With RPBE on r²SCAN geometries, we obtain for migration of the Pd interstitial in WSi2 (tungsten disilicide) [I4/mmm] (remark: not checked against measurements; may not be converged with the cell's size) a formation energy of the highest transition state for Pd migration, referenced to bulk Pd of 7.25 eV.
Calculations on layered hexagonal (held flat) GaN with In on 16.7% of the cation sites (clamped to the wurtzite phase's (0001) plane at +2% biaxial strain, one quasi-random Ga40In8N48 cell) with LDA (remark: not checked against measurements) yield an a-axis length of 3.275 Å and a unit-cell edge c of 4.922 Å.